Computed values

gaseous SeO (name: selenium monoxide) was studied in binary-encounter-Bethe (BEB) theory on G0W0 levels//ωB97X-D3(BJ) (remark: not checked against measurements), where its 100 eV total electron ionisation (EI) cross-section equals 5.20 Å², its 200 eV total electron ionisation (EI) cross-section equals 4.16 Å², its 500 eV total electron ionisation (EI) cross-section equals 2.46 Å² and its 1000 eV total electron ionisation (EI) cross-section equals 1.49 Å².
gaseous HBr (name: hydrogen bromide) was studied in binary-encounter-Bethe (BEB) theory on G0W0 levels//ωB97X-D3(BJ) (remark: not checked against measurements), where its 100 eV total electron ionisation (EI) cross-section equals 4.34 Å², its 200 eV total electron ionisation (EI) cross-section equals 3.23 Å², its 500 eV total electron ionisation (EI) cross-section equals 1.80 Å² and its 1000 eV total electron ionisation (EI) cross-section equals 1.07 Å².
Within binary-encounter-Bethe (BEB) theory on G0W0 levels//ωB97X-D3(BJ), gaseous ZrCl(OMe)3 (name: chlorotrimethoxozirconium) (remark: not checked against measurements) is found to have a 100 eV total electron ionisation (EI) cross-section of 22.2 Å², a 200 eV total electron ionisation (EI) cross-section of 18.0 Å², a 500 eV total electron ionisation (EI) cross-section of 10.7 Å² and a 1000 eV total electron ionisation (EI) cross-section of 6.54 Å².
gaseous BCl2(OH) (name: dichloro(hydroxy)borane) was studied in binary-encounter-Bethe (BEB) theory on G0W0 levels//ωB97X-D3(BJ) (remark: not checked against measurements), where its 100 eV total electron ionisation (EI) cross-section equals 9.71 Å², its 200 eV total electron ionisation (EI) cross-section equals 7.74 Å², its 500 eV total electron ionisation (EI) cross-section equals 4.55 Å² and its 1000 eV total electron ionisation (EI) cross-section equals 2.76 Å².
gaseous CF3CF=CHF (name: (Z)-1,2,3,3,3-pentafluoropropene) was studied in binary-encounter-Bethe (BEB) theory on G0W0 levels//ωB97X-D3(BJ) (remark: not checked against measurements), where its 100 eV total electron ionisation (EI) cross-section equals 10.7 Å², its 200 eV total electron ionisation (EI) cross-section equals 9.78 Å², its 500 eV total electron ionisation (EI) cross-section equals 6.46 Å² and its 1000 eV total electron ionisation (EI) cross-section equals 4.11 Å².
gaseous ZnCl2(OMe2) (name: dichloro(dimethyl ether)zinc) was studied in binary-encounter-Bethe (BEB) theory on G0W0 levels//ωB97X-D3(BJ) (remark: not checked against measurements), where its 100 eV total electron ionisation (EI) cross-section equals 16.4 Å², its 200 eV total electron ionisation (EI) cross-section equals 13.6 Å², its 500 eV total electron ionisation (EI) cross-section equals 8.48 Å² and its 1000 eV total electron ionisation (EI) cross-section equals 5.31 Å².
Within binary-encounter-Bethe (BEB) theory on G0W0 levels//ωB97X-D3(BJ), gaseous SiMe(OEt)3 (name: triethoxy(methyl)silane) (remark: not checked against measurements) is found to have a 100 eV total electron ionisation (EI) cross-section of 28.2 Å², a 200 eV total electron ionisation (EI) cross-section of 22.8 Å², a 500 eV total electron ionisation (EI) cross-section of 13.5 Å² and a 1000 eV total electron ionisation (EI) cross-section of 8.21 Å².
gaseous Si(nBu)Cl3 (name: butyltrichlorosilane) was studied in binary-encounter-Bethe (BEB) theory on G0W0 levels//ωB97X-D3(BJ) (remark: not checked against measurements), where its 100 eV total electron ionisation (EI) cross-section equals 23.3 Å², its 200 eV total electron ionisation (EI) cross-section equals 18.1 Å², its 500 eV total electron ionisation (EI) cross-section equals 10.4 Å² and its 1000 eV total electron ionisation (EI) cross-section equals 6.22 Å².
gaseous WCl5(NHtBu) (name: (tert-butylamido)pentachlorotungsten) was studied in binary-encounter-Bethe (BEB) theory on G0W0 levels//ωB97X-D3(BJ) (remark: not checked against measurements), where its 100 eV total electron ionisation (EI) cross-section equals 34.9 Å², its 200 eV total electron ionisation (EI) cross-section equals 27.2 Å², its 500 eV total electron ionisation (EI) cross-section equals 15.7 Å² and its 1000 eV total electron ionisation (EI) cross-section equals 9.44 Å².
Within binary-encounter-Bethe (BEB) theory on G0W0 levels//ωB97X-D3(BJ), gaseous SbCl2(OtBu) (name: (tert-butoxo)dichloroantimony) (remark: not checked against measurements) is found to have a 100 eV total electron ionisation (EI) cross-section of 23.4 Å², a 200 eV total electron ionisation (EI) cross-section of 18.3 Å², a 500 eV total electron ionisation (EI) cross-section of 10.6 Å² and a 1000 eV total electron ionisation (EI) cross-section of 6.37 Å².
Within binary-encounter-Bethe (BEB) theory on G0W0 levels//ωB97X-D3(BJ), gaseous AlH2(OtBu) (name: (tert-butoxo)dihydridoaluminium) (remark: not checked against measurements) is found to have a 100 eV total electron ionisation (EI) cross-section of 16.4 Å², a 200 eV total electron ionisation (EI) cross-section of 12.9 Å², a 500 eV total electron ionisation (EI) cross-section of 7.54 Å² and a 1000 eV total electron ionisation (EI) cross-section of 4.56 Å².
Within binary-encounter-Bethe (BEB) theory on G0W0 levels//ωB97X-D3(BJ), gaseous InMeF2 (name: difluoro(methyl)indium) (remark: not checked against measurements) is found to have a 100 eV total electron ionisation (EI) cross-section of 9.43 Å², a 200 eV total electron ionisation (EI) cross-section of 8.33 Å², a 500 eV total electron ionisation (EI) cross-section of 5.39 Å² and a 1000 eV total electron ionisation (EI) cross-section of 3.41 Å².
Within binary-encounter-Bethe (BEB) theory on G0W0 levels//ωB97X-D3(BJ), gaseous IrO3 (name: iridium trioxide) (remark: not checked against measurements) is found to have a 100 eV total electron ionisation (EI) cross-section of 9.23 Å², a 200 eV total electron ionisation (EI) cross-section of 8.00 Å², a 500 eV total electron ionisation (EI) cross-section of 5.05 Å² and a 1000 eV total electron ionisation (EI) cross-section of 3.16 Å².
Within binary-encounter-Bethe (BEB) theory on G0W0 levels//ωB97X-D3(BJ), gaseous NiOBr (name: bromooxonickel) (remark: not checked against measurements) is found to have a 100 eV total electron ionisation (EI) cross-section of 8.73 Å², a 200 eV total electron ionisation (EI) cross-section of 7.44 Å², a 500 eV total electron ionisation (EI) cross-section of 4.79 Å² and a 1000 eV total electron ionisation (EI) cross-section of 3.05 Å².
Within binary-encounter-Bethe (BEB) theory on G0W0 levels//ωB97X-D3(BJ), gaseous SiH(OEt)3 (name: triethoxysilane) (remark: not checked against measurements) is found to have a 100 eV total electron ionisation (EI) cross-section of 25.3 Å², a 200 eV total electron ionisation (EI) cross-section of 20.4 Å², a 500 eV total electron ionisation (EI) cross-section of 12.1 Å² and a 1000 eV total electron ionisation (EI) cross-section of 7.40 Å².
gaseous ZnHMe (name: hydrido(methyl)zinc) was studied in binary-encounter-Bethe (BEB) theory on G0W0 levels//ωB97X-D3(BJ) (remark: not checked against measurements), where its 100 eV total electron ionisation (EI) cross-section equals 6.73 Å², its 200 eV total electron ionisation (EI) cross-section equals 5.70 Å², its 500 eV total electron ionisation (EI) cross-section equals 3.70 Å² and its 1000 eV total electron ionisation (EI) cross-section equals 2.38 Å².
gaseous RhF2(NH2) (name: amidodifluororhodium) was studied in binary-encounter-Bethe (BEB) theory on G0W0 levels//ωB97X-D3(BJ) (remark: not checked against measurements; a ground state's spin is unsure), where its 100 eV total electron ionisation (EI) cross-section equals 10.9 Å², its 200 eV total electron ionisation (EI) cross-section equals 9.49 Å², its 500 eV total electron ionisation (EI) cross-section equals 6.03 Å² and its 1000 eV total electron ionisation (EI) cross-section equals 3.78 Å².
gaseous ZnCl2(PH3) (name: dichloro(phosphine)zinc) was studied in binary-encounter-Bethe (BEB) theory on G0W0 levels//ωB97X-D3(BJ) (remark: not checked against measurements), where its 100 eV total electron ionisation (EI) cross-section equals 14.1 Å², its 200 eV total electron ionisation (EI) cross-section equals 11.2 Å², its 500 eV total electron ionisation (EI) cross-section equals 6.80 Å² and its 1000 eV total electron ionisation (EI) cross-section equals 4.22 Å².
Within binary-encounter-Bethe (BEB) theory on G0W0 levels//ωB97X-D3(BJ), gaseous CH3CCl3 (name: 1,1,1-trichloroethane) (remark: not checked against measurements) is found to have a 100 eV total electron ionisation (EI) cross-section of 14.5 Å², a 200 eV total electron ionisation (EI) cross-section of 11.2 Å², a 500 eV total electron ionisation (EI) cross-section of 6.46 Å² and a 1000 eV total electron ionisation (EI) cross-section of 3.88 Å².
Within binary-encounter-Bethe (BEB) theory on G0W0 levels//ωB97X-D3(BJ), gaseous V(NtBu)F3 (name: (tert-butylimido)trifluorovanadium) (remark: not checked against measurements) is found to have a 100 eV total electron ionisation (EI) cross-section of 19.2 Å², a 200 eV total electron ionisation (EI) cross-section of 16.4 Å², a 500 eV total electron ionisation (EI) cross-section of 10.2 Å² and a 1000 eV total electron ionisation (EI) cross-section of 6.35 Å².
gaseous COBr2 (name: carbonyl bromide) was studied in binary-encounter-Bethe (BEB) theory on G0W0 levels//ωB97X-D3(BJ) (remark: not checked against measurements), where its 100 eV total electron ionisation (EI) cross-section equals 10.6 Å², its 200 eV total electron ionisation (EI) cross-section equals 8.28 Å², its 500 eV total electron ionisation (EI) cross-section equals 4.81 Å² and its 1000 eV total electron ionisation (EI) cross-section equals 2.90 Å².